First-principles data

According to rev-vdW-DF2, Al3B5N8 (#25) (at a pressure of 6 GPa) has a d_max from B to its first coordination shell of 1.592 Å and a volume change of -10.66 %.
According to PBEsol, NaLiB2F8 (#38) ((010)-plane biaxial strain: -0.5%) has a d_max from B to its first coordination shell of 1.416 Å.
According to PBEsol, beta-FeB ((001)-plane biaxial strain: +1.6%) has a d_max from B to its first coordination shell of 1.804 Å and a strain along the (001) plane normal of -1.183 %.
According to PBE+D3(BJ), AlB3N4 (#25) (at a pressure of 3 GPa) has a d_max from B to its first coordination shell of 1.575 Å and a volume change of -7.366 %.
At the PBEsol level, B2NP (#8) ((001)-plane biaxial strain: -0.75%) shows a d_max from B to its first coordination shell of 1.935 Å and a strain along the (001) plane normal of 0.299 %.
According to PBEsol, NaBS2 (#14) ((001)-plane biaxial strain: +2.25%) has a d_max from B to its first coordination shell of 1.865 Å and a strain along the (001) plane normal of -2.621 %.
At the PBE+D3(BJ) level, AlB5N3P3 (#8) ((001)-plane biaxial strain: -0.8%) shows a d_max from B to its first coordination shell of 1.879 Å and a strain along the (001) plane normal of 0.400 %.
According to PBEsol, ScAlB2N4 (#6) (uniaxially strained by -1% along [001]) has a d_max from B to its first coordination shell of 1.726 Å and a mean transverse strain ε_trans of 0.347 %.